Simulation summary

the reaction MoO(OH)Cl2* → MoOCl2* + OH* on Si-terminated hexagonal MoSi2(10-11) by harmonic transition-state theory on RPBE//rev-vdW-DF2 -> log10 of the forward rate constant in s⁻¹ (200 °C) 9.7, log10 of the forward rate constant in s⁻¹ (300 °C) 10.3, log10 of the forward rate constant in s⁻¹ (400 °C) 10.7, log10 of the backward rate constant in s⁻¹ (300 °C, per site at unit coverages) 3.3
the reaction hfac* + H2O* → Hhfac* + OH* on Ir(211), Hhfac: hexafluoroacetylacetone (enol), hfac: hexafluoroacetylacetonate by harmonic transition-state theory on r2SCAN+rVV10//rev-vdW-DF2 (remark: the same calculation in rev-vdW-DF2 missed its lab check on barriers) -> log10 of the forward rate constant in s⁻¹ (200 °C, per site at unit coverages) 10.1, log10 of the forward rate constant in s⁻¹ (300 °C, per site at unit coverages) 10.2, log10 of the forward rate constant in s⁻¹ (400 °C, per site at unit coverages) 10.3, log10 of the backward rate constant in s⁻¹ (300 °C, per site at unit coverages) 8.3
loss of one H atom from adsorbed SiH3 to the Co/Si-terminated CoSi(100) surface, leaving SiH2* and H* by harmonic transition-state theory on optB88-vdW//rev-vdW-DF2 (remark: the same calculation in rev-vdW-DF2 missed its lab check on barriers) -> log10 of the forward rate constant in s⁻¹ (200 °C) 11.1, log10 of the forward rate constant in s⁻¹ (300 °C) 11.5, log10 of the forward rate constant in s⁻¹ (400 °C) 11.8, log10 of the backward rate constant in s⁻¹ (300 °C, per site at unit coverages) 12.0
dissociation step CHOH(ad) → CH(ad) + OH(ad) on β-Mo2N(001) with mixed Mo/N termination by harmonic transition-state theory on RPBE//rev-vdW-DF2 (remark: the program warned about an electronic state; the saddle has no imaginary mode on a rigid slab) -> log10 of the forward rate constant in s⁻¹ (200 °C) 11.3, log10 of the forward rate constant in s⁻¹ (300 °C) 11.6, log10 of the forward rate constant in s⁻¹ (400 °C) 11.8
elementary step cyclo[C(C(CH)(CH3))CHCHC(CH3)CHCH]* -> cyclo[C(C(CH)(CH3))CHCHC(CH2)CHCH]* + H* on the Ru(10-11) surface by harmonic transition-state theory on rev-vdW-DF2 (remark: this method missed its lab check on barriers) -> log10 of the forward rate constant in s⁻¹ (200 °C) 12.8, log10 of the forward rate constant in s⁻¹ (300 °C) 12.8, log10 of the forward rate constant in s⁻¹ (400 °C) 12.8, log10 of the backward rate constant in s⁻¹ (300 °C, per site at unit coverages) 6.8
the reaction CH3CHO* → CH3CO* + H* on Al-terminated RuAl(100) by harmonic transition-state theory on optB88-vdW//rev-vdW-DF2 (remark: the same calculation in rev-vdW-DF2 missed its lab check on barriers) -> log10 of the forward rate constant in s⁻¹ (200 °C) 6.6, log10 of the forward rate constant in s⁻¹ (300 °C) 7.7, log10 of the forward rate constant in s⁻¹ (400 °C) 8.5, log10 of the backward rate constant in s⁻¹ (300 °C, per site at unit coverages) 9.2, log10 of the reaction probability per collision from the gas (300 °C) 0.0
dissociation of adsorbed SiHF3 into SiF3* and H* on Si-terminated t-WSi2(112) (tetragonal) by harmonic transition-state theory on r2SCAN+rVV10//rev-vdW-DF2 (remark: the same calculation in rev-vdW-DF2 missed its lab check on barriers) -> log10 of the forward rate constant in s⁻¹ (200 °C) 5.8, log10 of the forward rate constant in s⁻¹ (300 °C) 6.8, log10 of the forward rate constant in s⁻¹ (400 °C) 7.5, log10 of the backward rate constant in s⁻¹ (300 °C, per site at unit coverages) -3.4, log10 of the reaction probability per collision from the gas (300 °C) -6.3
the reaction NH3* + F* → NH2* + HF* on Al/Co-terminated CoAl(110) by harmonic transition-state theory on rev-vdW-DF2 (remark: this method missed its lab check on barriers; a lower minimum lies just before the saddle) -> log10 of the forward rate constant in s⁻¹ (200 °C, per site at unit coverages) 1.6, log10 of the forward rate constant in s⁻¹ (300 °C, per site at unit coverages) 3.4, log10 of the forward rate constant in s⁻¹ (400 °C, per site at unit coverages) 4.7